r2SCAN run on Ti substituting for Ni at the (011) twin boundary in MnP-type NiSi, most stable site, one solute atom per 0.66 nm² finished: shortest Ti-Si distance from the solute = 2.47 Å, shortest Ti-Ni distance from the solute = 2.58 Å, Bader charge of the Ti solute = 1.31 e, Voronoi volume of the Ti solute = 13.5 Å³
r2SCAN run on amorphous In-Ga-Zn oxide (In:Ga:Zn = 2:2:1), O atom (bonded to 1 In and 2 Ga; 2.82 Å from the defect) at interstitial H (charge -1; as H on metal; nearest metals Ga at 1.6 Å, Ga at 2.4 Å, Zn at 2.5 Å, Zn at 3.0 Å and In at 3.5 Å) (remark: not checked against measurements; a learned potential made the glass; usually not the lowest form at this charge; includes a lasting rearrangement of the glass; without the cell's charged background, about 0.2 eV higher per unit of positive charge; with the core hole its sign may differ) finished: initial-state O 1s binding-energy shift (relative to its element's mean in the defect-free film) = 0.56 eV, initial-state O 1s binding-energy shift (relative to the same atom without the defect) = 0.03 eV
a collision-limit estimate on PBE0-D3(BJ) run on gas-phase reaction Fe(CO)4 → Fe(CO)3 + CO (remark: not checked against measurements; a ground state's spin is unsure) finished: log10 of an upper bound on the high-pressure rate constant in s⁻¹ (200 °C) = 2.6, log10 of an upper bound on the high-pressure rate constant in s⁻¹ (300 °C) = 5.3, log10 of an upper bound on the high-pressure rate constant in s⁻¹ (400 °C) = 7.2
transition-state theory on ωB97M-V//r2SCAN+rVV10 run on a-Ta2O5 with a surface OH coverage of 4.7 per nm², H2 adsorbed on a full inhibitor layer of acetylacetone (enol) (bound by Hacac + OH* → C5H7O2* + H2O; 3.1 per nm²), 1.27 nm² cell (remark: r2SCAN+rVV10 missed its lab check on layers' densities and losses; one patch of a glass that a learned potential made; the slab has a lower form) finished: Arrhenius activation energy of molecular desorption (250 °C) = 0.02 eV, log10 of the rate constant of molecular desorption in s⁻¹ (150 °C) = 12.2, log10 of the rate constant of molecular desorption in s⁻¹ (250 °C) = 12.3, log10 of the rate constant of molecular desorption in s⁻¹ (350 °C) = 12.3, log10 of the rate constant of molecular desorption in s⁻¹ (450 °C) = 12.3
PBEsol run on saturated AlN(10-10) with one Al–NH2 bond per topmost Al and one N–H bond per topmost N, band of the rock of NH2 bonded to Al (mixed with the Al-N stretch of NH2 bonded to Al; 6 modes per cell) at the reacting site before the step N-H* + MoO2Cl2 → N-MoO2Cl* + HCl, 0.9 nm² cell finished: harmonic wavenumber (intensity-weighted mean) = 734 cm-1
transition-state theory on PBE0-D3(BJ) run on the gas-phase reaction GaH2(nPr) → GaH3 + propene (remark: not checked against measurements) finished: log10 of the high-pressure rate constant in s⁻¹ (200 °C) = -0.8, log10 of the high-pressure rate constant in s⁻¹ (300 °C) = 1.5, log10 of the high-pressure rate constant in s⁻¹ (400 °C) = 3.2
rev-vdW-DF2 run on bare Cu(111) surface, ordered monolayer of the amine C8H19N (R-NH2 → RNH2*, R = octyl), 5.21 molecules per nm², 2 per cell (remark: not checked against measurements; not every molecule is bonded to the surface) finished: reaction energy per molecule (from the uncoated surface and the gas, negative if favourable) = -1.16 eV, reaction energy per area (from the uncoated surface and the gas, negative if favourable) = -6.1 eV/nm²
ωB97X-D3(BJ) run on gaseous Sb(OMe)2, name: dimethoxoantimony finished: Hirshfeld charge on the Sb atom = 0.43 e, Hirshfeld charge on each methoxo ligand = -0.22 e, Hirshfeld spin population on the Sb atom = 0.85, Hirshfeld spin population on each methoxo ligand = 0.07
LDA run on perovskite cell of 8 SrTiO3 units with 4 of its strontium atoms replaced by calcium, one quasi-random cell, (001) film clamped to the lattice of SrRuO3, space group Pm (remark: not checked against measurements; for one orientation of the dopants) finished: mean in-plane stress (positive if tensile) = 2.2 GPa, imposed biaxial strain (positive if tensile) = 1.09 %
HSE06 run on ytterbium-doped tetragonal Hf0.5Zr0.5O2 (space group P42/nmc) with Yb on 18.8% of its cation sites and compensating vacancies on 4.69% of its O sites, stress-free, one quasi-random Hf13Zr13Yb6O61 cell (remark: not checked against measurements; the tetragonal cell is distorted, and is tetragonal only on average; nearer to cubic than to tetragonal) finished: shortest edge of the pseudocubic cell = 5.118 Å, middle edge of the pseudocubic cell = 5.136 Å, longest edge of the pseudocubic cell = 5.143 Å
PBE0-D3(BJ)//ωB97X-D3(BJ) run on gas-phase Br⁺ formation via e⁻ + SnBr → Sn + Br⁺ + 2e⁻ (remark: not checked against measurements; an atom's spin-orbit lowering may be too small) finished: thermochemical threshold energy at 0 K = 15.15 eV
HSE06 (partly with r2SCAN force constants) + T-matrix and Boltzmann transport run on β-Si3N4 (P63/m), Ge on Si's site, neutral, 1e20 defects/cm³, averaged over directions (remark: the same calculation in r2SCAN missed its lab check; this method makes the pure crystal's conductivity far too high) finished: lattice thermal conductivity at 300 K (free paths limited by boundaries to 20 nm) = 19.3 W/(m K), lattice thermal conductivity at 300 K (free paths limited by boundaries to 100 nm) = 38.8 W/(m K), lattice thermal conductivity at 300 K (free paths limited by boundaries to 1000 nm) = 69.7 W/(m K)